Computed values

* Si27C18O45H54 model of porous organosilicate glass (SiCOH) with two methyls for every three silicon atoms, one H2O molecule: rev-vdW-DF2 on r²SCAN+rVV10 geometries (remark: not checked against measurements; the glass is a bond-switching model) solution energy E_sol at the lowest-energy site (gas-phase reference, negative = bound, median over 5 simulation cells) -0.45 eV
* phosphosilicate glass with one P to eight Si (modelled as Si32P4O74), one H2O molecule: r²SCAN on r²SCAN+rVV10 geometries (remark: not checked against measurements; the glass is a bond-switching model) solution energy E_sol at the lowest-energy site (gas-phase reference, negative = bound, median over 5 simulation cells) -0.40 eV
* a-SiO2 after densification, one triplet O2 molecule: PBE0-D3(BJ) on r²SCAN+rVV10 geometries (remark: not checked against measurements; the glass is a bond-switching model; the search can miss sites where the gas takes an electron or reacts) solution energy E_sol at the lowest-energy site (gas-phase reference, negative = bound, median over 5 simulation cells) 0.03 eV
* hydrogenated amorphous silicon carbide (SiC:H) with 42% H (modelled as Si40C44H60), one CO molecule: PBE0-D3(BJ) on r²SCAN+rVV10 geometries (remark: not checked against measurements; the glass is a bond-switching model; for the intact gas, which may also react with the glass) solution energy E_sol at the lowest-energy site (gas-phase reference, negative = bound, median over 5 simulation cells) -0.09 eV
* amorphous SiOCN with 11% H (modelled as Si40O40N18C10H14), one CH4 molecule: PBE0-D3(BJ) on r²SCAN+rVV10 geometries (remark: not checked against measurements; the glass is a bond-switching model) solution energy E_sol at the lowest-energy site (gas-phase reference, negative = bound, median over 5 simulation cells) -0.39 eV
* amorphous Si4O5N2, one Kr atom: r²SCAN on r²SCAN+rVV10 geometries (remark: not checked against measurements; a learned potential made the glass) solution energy E_sol at the lowest-energy site (gas-phase reference, negative = bound, median over 5 simulation cells) 0.35 eV
* amorphous Ta2O5, one Ar atom: PBE0-D3(BJ) on r²SCAN+rVV10 geometries (remark: not checked against measurements; a learned potential made the glass) solution energy E_sol at the lowest-energy site (gas-phase reference, negative = bound, median over 5 simulation cells) 0.31 eV
* organosilicate glass (SiCOH) with one methyl group to three Si (modelled as Si30C10O55H30), one N2 molecule: PBE0-D3(BJ) on r²SCAN+rVV10 geometries (remark: not checked against measurements; the glass is a bond-switching model; in some cells a structure isn't fully relaxed) solution energy E_sol at the lowest-energy site (gas-phase reference, negative = bound, median over 5 simulation cells) -0.23 eV
* a-C:H with 36 at.% H (modeled as C96H54), one Kr atom: rev-vdW-DF2 on r²SCAN+rVV10 geometries (remark: not checked against measurements; the glass is a bond-switching model) solution energy E_sol at the lowest-energy site (gas-phase reference, negative = bound, median over 5 simulation cells) -0.26 eV
* a-SiBCN (8 at.% H, Si28B24N54C8H10 supercell), one Ne atom: rev-vdW-DF2 on r²SCAN+rVV10 geometries (remark: not checked against measurements; the glass is a bond-switching model) solution energy E_sol at the lowest-energy site (gas-phase reference, negative = bound, median over 5 simulation cells) -0.12 eV
* amorphous TiO2, one Ar atom: r²SCAN on r²SCAN+rVV10 geometries (remark: not checked against measurements; a learned potential made the glass) solution energy E_sol at the lowest-energy site (gas-phase reference, negative = bound, median over 5 simulation cells) 1.36 eV
* amorphous Nb2O5, one He atom: r²SCAN on r²SCAN+rVV10 geometries (remark: not checked against measurements; a learned potential made the glass) solution energy E_sol at the lowest-energy site (gas-phase reference, negative = bound, median over 5 simulation cells) 0.02 eV